First-principles data

- (111)-oriented SrTiO3/BaTiO3 perovskite superlattice, alternating 2 and 2 cation planes, zero stress: LDA (remark: not checked against measurements) excess energy over a mechanical mixture of 0.5 perovskite SrTiO3 and 0.5 perovskite BaTiO3 24.3 meV per formula unit